PBE0-D3(BJ)/SMD//B3LYP-D4 predicts that the aqueous SiF₃-OSi(OH)₃ + OH⁻ reaction (Si–O cleavage, SiO₂ cluster model) (1 additional explicit water molecule(s), etchant 1 mol/L, associative pathway) (remark: this method missed its lab check; with so few waters the barrier may be far off) has a Gibbs energy barrier at 25 °C (largest rise from the reactants or any minimum reached first) of 88.4 kJ/mol and a log10 of the Eyring rate per bond in s⁻¹ (25 °C, 1 mol/L of etchant) of -2.7.

PBE0-D3(BJ)//ωB97X-D3(BJ) predicts that the gas-phase reaction Rh(C₂H₄)₂(acac) + HBr → RhH(C₂H₄)₂(acac)Br (acac: acetylacetonate) (remark: the same calculation in ωB97M-V missed its lab check on transition metals' reaction enthalpies) has a reaction enthalpy at 298 K of -7.4 kJ/mol.

r²SCAN gives O trapped at a vacancy of V in V2N (P-31m) (O next to 5 V and 2 N) (remark: not checked against measurements) a binding energy of interstitial O to the vacancy (positive if they attract, without zero-point energy) of 1.06 eV and a binding energy of interstitial O to the vacancy (positive if they attract, with zero-point energy) of 1.06 eV.

r²SCAN gives brittle cleavage along a (100) sheet of Ru solutes occupying Cu lattice sites in Cu (Fm3̄m, cubic) (Γ_Ru = 3.92 nm⁻² (1 per 4 primitive 2D cells), cell charge q = 0, cleaved between atomic planes spaced by 1.79 Å) (remark: this method missed its lab check) a change in the relaxed work of separation per Ru atom (its segregation energy from the crystal to the new surface, negative if it embrittles) of 0.50 eV and a relative change in the relaxed work of separation (from the pure crystal's) of 9.0 %.

rev-vdW-DF2//r2SCAN+rVV10 gives the reaction Zr(NH3)* + 4 F* → Zr vacancy + ZrF4(NH3)(g) at a top Zr atom (originally bonded to 6 F) on non-crystalline ZrF₄ (1.39 nm^2 surface supercell) (remark: not checked against measurements; one site of one small amorphous model) a desorption energy of the etch product of 2.79 eV.

r2SCAN+rVV10 predicts that a single Mo adatom on Ta(110) with Mn in a quarter of its top layer (remark: this method missed its lab check on metal adatoms; the clean slab's structure differs between functionals; the added element's arrangement is assumed) has an adsorption energy from the free atom (negative if bound) of -5.032 eV.

optB86b-vdW predicts that an antiparallel bilayer of H-WTe2 on ZrS2 in AbC AcA stacking (stacking written from the bottom layer up, anion sites capitalized, lattice mismatch fully accommodated by strain) (remark: not checked against measurements; rough, as the gap is nearly or fully closed) has a valence band maximum relative to the vacuum above of -4.929 eV and a conduction band minimum relative to the vacuum above of -5.016 eV.

r²SCAN gives a Zn atom (neighbours O at 2.00, 2.03, 2.07 and 2.19 Å; H at 1.78 Å; nearest metal Ga at 2.87 Å; 1.78 Å from the defect) at an O vacancy holding one H (charge 0; as H on metal; the missing O was bonded to 1 Ga and 2 Zn; nearest metals Zn at 1.6 Å, Zn at 1.8 Å, Ga at 2.2 Å, Zn at 3.3 Å and Ga at 3.3 Å) in low-density amorphous InGaZnO₄ (5.53 g/cm³) (remark: a learned potential made the glass; this form is never the stable one in HSE06) a net s spin on the atom (in its PAW sphere) of 0.010 electrons, a net p spin on the atom (in its PAW sphere) of 0.010 electrons and a net d spin on the atom (in its PAW sphere) of 0.004 electrons.

binary-encounter-Bethe (BEB) theory on G0W0 levels//ωB97X-D3(BJ) predicts that gaseous Ni(CO)3(thf) (name: tricarbonyl(tetrahydrofuran)nickel) (remark: not checked against measurements) has a total electron-impact ionization cross section at 50 eV of 22.9 Å², a total electron-impact ionization cross section at 70 eV of 25.3 Å², a total electron-impact ionization cross section at 100 eV of 25.8 Å², a total electron-impact ionization cross section at 200 eV of 22.2 Å², a total electron-impact ionization cross section at 500 eV of 14.1 Å² and a total electron-impact ionization cross section at 1000 eV of 8.87 Å².

RPBE on rescaled r2SCAN geometries gives an additional N atom in a-W₂C (in a single cell, at the maximum saddle of the easiest endless path, nearby C 1.84, W 2.05, W 2.07, W 2.11, W 2.13, W 2.59 Å, excluding zero-point vibrations) (remark: not checked against measurements; for H in metallic glasses such barriers are mostly above the measured ones; a learned potential made the glass) an activation energy of permeation (per atom, from N2 gas) of 1.83 eV and an activation energy of diffusion of 2.56 eV.

B2GP-PLYP-D3(BJ)//ωB97X-D3(BJ) gives the gas-phase ion-pair formation e⁻ + SbCl2(NiPr2) → SbCl(NiPr2)⁺ + Cl⁻ + e⁻ (remark: not checked against measurements) a thermochemical threshold energy at 0 K of 6.44 eV.

r2SCAN ΔSCF predicts that an In atom (neighbours O at 2.06, 2.08, 2.18, 2.18 and 2.23 Å; nearest metal Ga at 3.12 Å; 1.93 Å from the defect) at an O vacancy (charge +2; the missing O was bonded to 1 In and 2 Ga; nearest metals In at 1.9 Å, Ga at 2.0 Å, Ga at 2.6 Å, Ga at 2.7 Å and In at 3.3 Å) in indium gallium oxide (amorphous, 1 In per 5 Ga) (remark: not checked against measurements; a learned potential made the glass; includes a lasting rearrangement of the glass; without the cell's charged background, about 0.2 eV higher per unit of positive charge) has a core-level In 3d binding-energy shift (relative to its element's mean in the defect-free film) of 0.28 eV.